DFT results

formula	space group	method	remark	E$_{mix}$ (ref. HgGaAlTe$_4$ and HgGaAlSe$_4$, both I$\bar{4}$) [meV/atom]
HgGaAlTe3Se	P1	HSE06	doubtful: it includes the strain energy of another functional's geometry	7.289
HgGaAlTeSe$_3$	P1, no. 1	HSE06	doubtful: it includes the strain energy of another functional's geometry	7.413